Relaxed structures from a DFT study of these cases:
- B on Si's site with added H near the interface of Si3N4 on Si(001)
- B on Si's site near the interface of Si3N4 on Si(001)

They can include metastable forms and reference structures, such as a clean host or a free molecule. Learned potentials proposed many of the starting structures, and made any amorphous part.

A periodic cell (BH19N72Si162, charge -2), relaxed in HSE06:
254
Lattice="11.5491 0 0 0 11.5491 0 0.5542 0.4135 28.1478" pbc="T T T"
H 7.205 2.569 0.008
Si 6.558 8.942 0.049
N 6.867 3.536 0.053
N 11.406 5.006 0.106
N 6.539 10.629 0.117
H 0.122 5.961 0.309
N 4.049 3.944 0.476
N 4.153 0.217 0.573
Si 9.704 0.446 0.819
Si 9.925 4.545 0.995
Si 9.717 8.467 0.974
Si 2.491 3.469 1.16
Si 5.646 3.807 1.243
Si 2.545 11.522 1.247
Si 2.822 7.732 1.364
Si 5.639 11.41 1.421
Si 5.215 7.833 1.574
Si 9.961 2.358 2.238
Si 2.131 5.669 2.37
Si 9.773 6.386 2.385
Si 9.636 10.197 2.497
Si 5.986 1.91 2.602
Si 5.889 5.816 2.55
Si 2.168 9.649 2.601
Si 2.266 1.808 2.716
Si 5.721 9.682 2.948
Si 0.187 6.061 3.722
Si 0.199 2.146 3.807
Si 8.035 2.149 3.755
Si 7.886 6.063 3.807
Si 0.103 9.886 3.795
Si 3.961 5.788 3.925
Si 7.831 9.849 3.975
Si 4.135 1.922 4.085
Si 3.845 9.742 4.243
Si 0.18 4.111 5.128
Si 7.937 4.078 5.135
Si 0.165 0.229 5.225
Si 0.169 7.927 5.173
Si 7.914 0.257 5.269
Si 4.037 3.928 5.32
Si 7.88 7.903 5.288
Si 3.927 7.722 5.367
Si 3.987 0.116 5.536
Si 9.829 4.07 6.543
Si 2.057 4.046 6.588
Si 6.019 4.03 6.567
Si 5.932 7.846 6.614
Si 9.835 7.898 6.621
Si 9.829 0.143 6.66
Si 1.994 0.169 6.744
Si 6.012 0.176 6.702
Si 1.998 7.888 6.679
Si 9.832 2.151 7.924
Si 5.977 2.145 7.989
Si 2.015 2.155 7.992
Si 2.002 5.943 7.989
Si 5.967 5.93 7.965
Si 9.859 5.958 7.965
Si 5.969 9.752 8.003
Si 1.851 9.777 8.118
Si 10.015 9.773 8.095
Si 3.997 2.148 9.291
Si 7.918 2.143 9.315
Si 3.993 5.96 9.273
Si 7.9 5.952 9.302
Si 7.94 9.735 9.327
Si 3.955 9.77 9.291
B 11.709 9.8 9.281
Si 11.684 2.106 9.387
Si 11.709 6.113 9.43
Si 11.707 11.509 10.468
Si 4.008 0.175 10.592
Si 7.895 0.174 10.602
Si 3.99 4.072 10.67
Si 7.888 4.067 10.706
Si 11.712 4.108 10.688
Si 4.018 7.843 10.694
Si 7.871 7.818 10.737
Si 11.723 8.318 10.769
Si 5.947 0.213 11.908
H 11.731 9.578 11.872
Si 9.842 11.637 11.904
Si 2.051 11.719 11.887
Si 5.914 4.082 12.027
Si 2.088 4.072 12.071
Si 9.817 4.063 12.07
Si 2.116 7.829 12.08
Si 5.918 7.834 12.083
Si 9.802 7.788 12.067
Si 9.824 2.031 13.212
Si 2.127 2.073 13.293
Si 5.886 2.119 13.296
Si 9.794 9.748 13.321
Si 2.061 9.845 13.283
Si 5.972 9.869 13.278
Si 5.883 5.915 13.541
Si 2.137 5.931 13.556
Si 9.805 5.921 13.551
Si 7.872 2.009 14.495
Si 4.026 10.026 14.548
Si 11.728 2.014 14.568
Si 7.87 9.743 14.663
Si 11.705 9.769 14.678
Si 4.009 2.173 14.75
Si 7.82 5.847 14.896
Si 11.763 5.926 14.955
Si 4.016 5.923 15.081
Si 4.116 8.221 15.949
Si 7.846 11.721 15.911
Si 11.649 11.711 15.995
Si 4.016 0.275 16.11
Si 7.875 3.732 16.052
Si 11.72 3.787 16.072
Si 7.767 7.87 16.131
Si 11.839 7.981 16.225
Si 3.993 3.794 16.53
H 9.613 9.803 17.147
Si 9.692 0.674 17.258
Si 9.803 3.145 17.264
Si 9.742 8.308 17.289
Si 5.899 8.53 17.444
Si 2.354 8.677 17.377
Si 6.027 11.705 17.372
Si 1.993 11.784 17.379
Si 6.173 3.207 17.623
Si 1.81 3.304 17.71
N 6.076 10.133 18.161
N 2.115 10.244 18.25
N 6.277 1.549 18.456
N 1.63 1.637 18.469
N 2.772 7.437 18.546
N 5.651 7.388 18.74
H 6.372 6.675 18.79
N 9.813 3.986 18.865
N 6.655 4.326 18.934
N 1.344 4.516 18.936
H 11.586 7.195 18.888
H 6.824 10.094 18.859
N 4.025 5.102 19.434
Si 4.178 6.837 19.401
N 11.145 9.881 19.434
Si 9.945 11.147 19.372
Si 1.36 7.338 19.528
Si 9.835 8.706 19.599
Si 8.234 4.06 19.657
Si 11.338 4.237 19.746
Si 1.257 10.147 19.775
Si 0.794 1.361 20.027
N 8.771 10.07 20.112
N 10.686 0.857 20.21
Si 6.418 1.696 20.204
Si 5.38 4.302 20.176
Si 2.476 4.896 20.251
H 10.067 1.64 20.382
N 1.64 8.732 20.548
N 7.829 2.624 20.61
N 0.51 2.916 20.65
N 5.112 2.711 20.703
N 1.745 6.332 20.808
N 1.608 11.534 20.796
H 4.008 10.239 20.885
N 9.313 7.762 20.987
H 6.161 8.704 21.007
N 8.402 5.047 21.075
N 4.155 7.168 21.182
N 10.956 5.056 21.262
N 6.002 0.574 21.505
Si 2.578 7.717 21.524
H 6.525 5.791 21.593
Si 8.373 9.222 21.588
N 5.787 5.103 21.654
Si 9.604 6.148 21.677
N 6.645 9.239 21.725
N 3.094 4.377 21.805
N 4.004 10.407 21.89
Si 11.256 3.479 22.033
Si 8.313 3.59 21.982
Si 4.896 1.799 22.155
Si 4.288 5.699 22.2
Si 2.661 11.479 22.22
Si 5.718 10.584 22.288
N 3.181 1.579 22.359
N 9.792 2.768 22.371
H 11.602 8.724 22.463
Si 2.512 3.11 22.827
H 11.024 11.574 22.809
N 11.314 7.953 23.052
N 2.414 8.078 23.112
N 0.829 3.049 23.211
N 8.981 9.542 23.224
N 9.285 6.417 23.414
N 8.01 3.807 23.696
N 5.447 2.027 23.818
Si 9.822 8.084 23.823
N 2.097 10.846 23.796
N 10.894 11.53 23.817
N 8.232 0.944 23.867
Si 9.119 2.413 23.896
N 4.227 5.938 23.91
Si 1.114 7.428 23.939
N 6.067 10.818 24.001
N 1.372 5.789 24.111
H 4.43 7.927 24.242
Si 9.233 11.077 24.184
Si 2.668 9.257 24.306
Si 6.595 0.877 24.448
N 3.087 3.521 24.371
Si 8.398 5.32 24.478
H 0.617 5.277 24.556
N 4.302 8.831 24.685
Si 12 2.752 24.838
Si 2.841 5.194 24.751
Si 0.804 11.546 24.774
N 7.046 6.284 24.891
Si 5.495 5.632 25.02
N 10.293 2.525 25.059
Si 4.468 2.783 25.07
N 1.405 8.448 25.319
Si 5.566 9.767 25.286
N 1.303 1.489 25.532
N 10.098 8.403 25.546
N 5.233 4.132 25.79
N 11.956 4.084 25.909
N 8.803 10.828 25.854
N 9.117 4.879 26.012
N 11.893 10.723 26.147
N 6.579 1.001 26.189
N 3.931 1.717 26.312
Si 10.313 3.722 26.253
N 6.983 8.83 26.278
Si 11.661 9.049 26.257
Si 6.773 7.066 26.445
Si 8.816 9.219 26.356
N 2.822 5.329 26.491
N 4.754 10.572 26.518
N 5.197 6.508 26.563
Si 2.315 1.712 26.948
Si 5.044 0.622 27.007
H 4.053 10.025 26.997
Si 8 11.927 27.039
Si 4.448 5.053 27.079
Si 1.427 4.564 27.172
H 10.254 3.233 27.63
Si 8.59 5.079 27.689
N 7.797 6.58 27.687
Si 11.993 11.08 27.831
N 9.035 1.308 27.906
N 2.08 3.177 27.941
N 11.593 9.256 28.018
N 2.035 11.882 27.999
H 8.38 7.312 28.079
H 3.003 8.33 28.079
N 8.839 8.996 28.062
